NaAlSn5 in P21 by r²SCAN+rVV10 => lattice thermal conductivity along the a axis at room temperature from the Boltzmann transport equation with r2SCAN 1.42 W/mK, component of the lattice thermal conductivity tensor along b at room temperature (DFT-r2SCAN, BTE) 1.37 W/mK, r2SCAN BTE lattice thermal conductivity along c at room temperature 1.31 W/mK, phonon MFP at 50% of cumulative κL at room temperature from the Boltzmann transport equation with r2SCAN 82.4 nm, isotropic average of the lattice thermal conductivity tensor at room temperature without isotopic disorder (phonon Boltzmann equation, r2SCAN meta-GGA) 1.34 W/mK, four-phonon scattering fraction for heat-carrying modes at room temperature from the Boltzmann transport equation with r2SCAN 11.1 %